Simulation summary

CaCu3Ni2W2O12 (#201) was studied in r2SCAN+U, where its density equals 7.25 g/cm³ and its energy above competing phases equals 39 meV/atom.

Within r²SCAN, Mn2Pd (I4/mmm) is found to have a density of 8.05 g/cm³, an energy above competing phases of 21 meV/atom, a cohesive energy of 3.86 eV/atom and a states at Fermi level of 0.67 per eV per atom.

ScInHfS5 (#2) was studied in r2SCAN+rVV10, where its density equals 4.55 g/cm³, its energy above competing phases equals 62 meV/atom and its cohesive energy equals 5.16 eV/atom.

In the lab, CaSe (Fm-3m) shows a density of 3.82 g/cm³ and a cohesive energy of 191 kcal/mol (298 K). CaSe (F-43m) (no spin) was studied in r2SCAN+rVV10, where its density equals 2.84 g/cm³ and its cohesive energy equals 4.45 eV/atom.